SevenNet-0 (machine-learned potential) gives Ga₆N₄PAs (P3m1) (remark: doubtful: it relaxed to a cell whose proportions differ from the given one's by over 8%) an E_f of -0.2 eV per atom. MS0 gives CaCuPH (P63mc) an electronic density of states near the Fermi level (within about 0.2 eV) of 0.382 states/eV per atom.